Calculated properties

CdSc7In8Te16 (space group C2/m, monoclinic); r2SCAN+rVV10; magnetic moment per atom: 0.00 μ_B/atom
ZrTiCo4 (space group F-43m); r2SCAN meta-GGA; magnetic moment per atom: 0.68 μ_B/atom
FeNi11Al4 (space group I4/mmm, tetragonal); r2SCAN meta-GGA; magnetic moment per atom: 0.36 μ_B/atom
CaTmAu2 (space group Fm-3m, cubic); r2SCAN meta-GGA (remark: 4f moments left out); magnetic moment per atom: 0.00 μ_B/atom